Simulation summary

According to N12, Pt substituting for Ag in Ag2ZnSnS4 [I-42m] (1 in 8) has a computed gap between filled and empty levels of 0.000 eV.

According to HSE06, Ta2NbGaN [Cmc2_1] has a formation energy of -0.76 eV per atom.

At the HSE06 level, K_Ra in RaAs3 [C2/m] (1 in 8) (remark: doubtful: it includes the strain energy of another functional's geometry) shows a substitution energy of 1.53 eV.

At the PBEsol level, a (10-10) slab of ScCoGe [P-62m] (16.5 Å film) shows a surface energy of 2.20 J/m².

At the N12 level, Ir_Pt in A15 Ti3Pt (1 in 8) shows a substitution energy of 0.19 eV.

At the r2SCAN level, a film with its surfaces parallel to the (001) planes of Mg4In5Ga (about 14 Å thick (on the ordered crystal's own axes), with Pb for the outermost In) shows a density of states within about 0.2 eV of the Fermi level of 0.413 states/eV per atom.

According to PBEsol, Ta2PtPd4 [C2/m] has a formation energy of -0.53 eV per atom.

At the r2SCAN level, In_Hg in Ag2HgSiS4 [I-42m] (1 in 4) shows a lattice constant a of 5.639 Å, a lattice constant c of 11.38 Å, a mean distance from the doped site to its 4 nearest neighbours of 2.626 Å and a change in volume per atom of 0.905 %.

At the PBEsol level, a (010) slab of Ta3Al [Cmcm] (9.5 Å film) shows a surface energy of 2.74 J/m².

According to rVV10, a two-dimensional structure of GeSeTe [C2/m] (2 layers) has a cleavage energy of 0.47 J/m².

According to PBEsol, BaGaAlSeS3 [Aem2] has a transverse speed of sound in a polycrystal of 2.195 km/s and an elastic Debye temperature of 246.4 K.

According to HSEsol, a (001) slab of GaO [P4_12_12] (11.2 Å film) has a work function of 5.35 eV.

According to LDA, a (001) slab of Ba2NiO4 [I4/mmm] (19.3 Å film) (remark: doubtful: it includes the strain energy of another functional's geometry) has a surface energy of 0.39 J/m².

According to MACE-MPA-0 (machine-learned potential), MgScGa [P63/mmc] has a lowest optical phonon at the zone centre (negative if imaginary) of 74.24 cm⁻¹.

According to rVV10, ZrSn3S7Se [Pm] has a bulk modulus of 35 GPa.

At the SevenNet-l3i5 (machine-learned potential) level, TaNbCo2P2 [Pmn2_1] shows a formation energy of -0.89 eV per atom.

At the r2SCAN+SOC level, Sc substituting for In in rock-salt InAs [Fm-3m] (1 in 16) (remark: doubtful) shows a substitution energy of -2.25 eV.

According to r2SCAN, a (11-20) slab of MgInVCl6 [P312] (6.3 Å film) has an ionization energy of 6.43 eV.

According to r2SCAN, a neutral La-on-Y antisite (site 4 of 5) in LaY14Zr [P4/mmm] (32-atom cell) has a density of states within about 0.4 eV of the Fermi level of 1.533 states/eV per atom.

At the r2SCAN level, a (100) slab of Sc2S [P4/nmm] (10.8 Å film) shows a mean distance to the nearest neighbour of 2.521 Å, a distance between the film's outermost nuclei of 9.346 Å and a shortest distance between two atoms of 2.475 Å.

At the PBEsol level, neutral Ga_As (site 5 of 7) in Ga7AlAs7Sb [R3m] (48-atom cell) (remark: doubtful: the moment doesn't fit the electron count, so bands are partly filled on this k-mesh) shows a net spin moment of the cell of 0.713 μB and a largest spin moment on one atom of 0.077 μB.

At the MS1 level, Y5S6 [C2/m] shows a density of states within about 0.4 eV of the Fermi level of 0.346 states/eV per atom.

According to r2SCAN, OsRuP4 [P2/m] has a shortest distance between two atoms of 2.240 Å.

According to MGGAC, B3AlNAs3 [Amm2] has a hole mass (harmonic mean over directions) of 0.293 m_e.

At the PBEsol level, BaIr4Si4 [I4/m] shows a lowest optical phonon at the zone centre (negative if imaginary) of 75.01 cm⁻¹.

According to PET-OMat-S+D3(BJ) (machine-learned potential), a sheet of InGaS2 [Cm] (1 layer) has a formation energy of -0.50 eV per atom.

At the r2SCAN level, a (110) slab of Sc4CoNi3 [P4/mmm] (8.8 Å film) (remark: doubtful) shows a surface energy of 1.58 J/m².

At the BEEF-vdW level, Nb_Si in A15 Mo3Si [Pm-3n] (1 in 8) (remark: doubtful: it includes the strain energy of another functional's geometry) shows a substitution energy of 2.05 eV.

At the r2SCAN+D3(BJ)-ATM level, Bi_Te (4-fold site) in Nb3Sb2Te5 [I-43m] (1 in 20) shows a substitution energy of 1.47 eV.

At the r2SCAN+rVV10 level, a neutral S vacancy in Sc4PS4 [I4/m] (36-atom cell) shows a density of states within about 0.4 eV of the Fermi level of 0.328 states/eV per atom.

According to HSE06, a (11-20) slab of SrCuSb [P6_3/mmc] (6.7 Å film) has a computed band gap of 0.98 eV.

At the r2SCAN level, Ti5Te4 [I4/m] shows a density of states within about 0.4 eV of the Fermi level of 0.849 states/eV per atom.